Simulation summary

compound & symmetry & system & functional & remark & result \\
\hline
Y$_{8}$GeP$_{3}$Te$_{4}$ & R$\bar{3}$m, no. 166 & neutral native yttrium interstitial (Y$_{\mathrm{i}}$), 32-atom supercell, referenced to the pure elements & LDA & doubtful: it includes the strain energy of another functional's geometry & formation energy 2.97 eV \\
Na3InP2O8 & C2/m & neutral Na vacancy (6-fold site), 42-atom cell, from the pure elements & PBEsol & - & formation energy 4.65 eV \\
In$_{5}$Ga$_{2}$As$_{7}$ & P1, no. 1 & neutral indium antisite on the arsenic site (In$_{\mathrm{As}}$) (site 4 of 7), 28-site supercell & PBEsol & doubtful & net spin moment of the cell 0.443 μB; largest spin moment on one atom 0.047 μB \\
(010)-oriented AgInTiS$_{3}$ surface & Cmcm, no. 63 & 15.1 Å thick film & HSE06 & - & calculated smallest direct gap 0.402 eV \\
Sn3S4Se2 & C2/m & sheet, 1 layer & r2SCAN+D3(BJ) & - & formation energy -0.46 eV/atom \\
Rb$_{2}$CuAuI$_{4}$Br$_{2}$ & Fmmm, no. 69 & - & r2SCAN & - & formation energy -0.99 eV/atom \\
Bi1 K2 Rb1 & P6̄m2, No. 187 & - & r2SCAN & - & formation energy -0.50 eV/atom \\
Fe7Ni2 & - & (0001) film, about 7 Å thick ({111} on the underlying cubic axes) & optPBE-vdW & - & density of states within about 0.2 eV of the Fermi level 1.246 states/eV per atom; spin polarisation near the Fermi level -60.74 %; largest spin moment on one atom 2.746 μB \\